1. PuCm2O6 [P-3m1]: r2SCAN+U N(EF) with SOC 0.36 per eV per atom
2. TiMnFeAl [F-43m]: r²SCAN volume per atom 14 A^3/atom